Computed values

Compound	System	Method	Remark	Energy change from the stoichiometric interface (relative to F2 at 0 K, uncorrected) [eV per F added]
ferroelectric Pca2_1 Hf0.5Zr0.5O2(001) film sandwiched between Mo(110) electrodes under short-circuit conditions	8 cation layers, chemically ordered alloy, body-centered cubic Mo strained into lattice match with the film, sharp-interface monodomain model, P relative to Fm-3m fluorite, top-interface F excess of 1/2 per terminating cation, polarized from top to bottom	PBEsol with a finer k-mesh on r2SCAN+rVV10 geometries	not checked against measurements; includes any change in the interface's reconstruction	-3.82